N12 gives tetragonal Sn$_{3}$IrLa (space group I4mm) (remark: without LO-TO splitting) a highest phonon wavenumber at q = 0 (without LO–TO splitting) of 224 1/cm.

PET-OMAD-S+D3(BJ) (machine-learned potential) gives BaCaZnBi2 (space group Cmc21) (+0.5% biaxial strain in the (001) plane) (remark: without LO-TO splitting) a highest phonon wavenumber at q = 0 (without LO–TO splitting) of 229 1/cm.

MACE-MPA-0 (machine-learned potential) gives tetragonal Cu$_{2}$PdFe (space group P4mm) (remark: without LO-TO splitting) a highest phonon wavenumber at q = 0 (without LO–TO splitting) of 228 1/cm.

r2SCAN gives tetragonal RhTa (space group P4/mmm) (cell parameters taken from TaPt) (remark: without LO-TO splitting) a highest phonon wavenumber at q = 0 (without LO–TO splitting) of 172 1/cm.

r2SCAN gives tetragonal Fe$_{8}$Co (space group I4/mmm) (remark: without LO-TO splitting) a highest phonon wavenumber at q = 0 (without LO–TO splitting) of 311 1/cm.

r2SCAN gives tetragonal Cs$_{4}$FrHBr$_{4}$ (space group I4/m) (uniaxial [100] strain of -1.5%) (remark: without LO-TO splitting) a highest phonon wavenumber at q = 0 (without LO–TO splitting) of 422 1/cm.

HSE06 predicts that tetragonal Al$_{2}$PbS$_{4}$ (space group I422) (remark: without LO-TO splitting) has a highest phonon wavenumber at q = 0 (without LO–TO splitting) of 514 1/cm.

SevenNet-l3i5 (machine-learned potential) gives tetragonal Ga$_{2}$AgLiS$_{4}$ (space group I-42m) (under biaxial strain of +1.2% in the (001) plane) (remark: without LO-TO splitting) a highest phonon wavenumber at q = 0 (without LO–TO splitting) of 381 1/cm.

PBEsol predicts that rhombohedral AlSc$_{3}$Mg$_{2}$O$_{8}$ (space group R-3m) (remark: without LO-TO splitting) has a highest phonon wavenumber at q = 0 (without LO–TO splitting) of 649 1/cm.

r2SCAN gives cubic Ni$_{7}$Ge (space group Fm-3m) (under biaxial strain of +2.4% in the (001) plane) (remark: without LO-TO splitting) a highest phonon wavenumber at q = 0 (without LO–TO splitting) of 299 1/cm.

PBEsol predicts that tetragonal ScAgI$_{4}$ (space group I-4) (3 GPa) (remark: without LO-TO splitting) has a highest phonon wavenumber at q = 0 (without LO–TO splitting) of 275 1/cm.

rev-vdW-DF2 predicts that kotulskite (PdTe) (under biaxial strain of +0.5% in the (0001) plane) (remark: without LO-TO splitting) has a highest phonon wavenumber at q = 0 (without LO–TO splitting) of 167 1/cm.

rVV10 gives trigonal ordered HfS$_{0.5}$SeTe$_{0.5}$ (space group P3m1) (+1.5% [11-20] uniaxial strain, lateral dimensions fixed) (remark: without LO-TO splitting) a highest phonon wavenumber at q = 0 (without LO–TO splitting) of 276 1/cm.

PBEsol gives monoclinic ordered BeSnP$_{1.5}$As$_{0.5}$ (space group C2) (under biaxial strain of +1.2% in the (001) plane) (remark: without LO-TO splitting) a highest phonon wavenumber at q = 0 (without LO–TO splitting) of 566 1/cm.

LDA gives orthorhombic ordered Zn$_{0.25}$Hg$_{0.75}$Te (space group Amm2) (remark: without LO-TO splitting) a highest phonon wavenumber at q = 0 (without LO–TO splitting) of 179 1/cm.

r2SCAN predicts that Mg2Zn3Se4Te (space group R3m) (-1.2% uniaxial strain along [1-100]) (remark: without LO-TO splitting) has a highest phonon wavenumber at q = 0 (without LO–TO splitting) of 340 1/cm.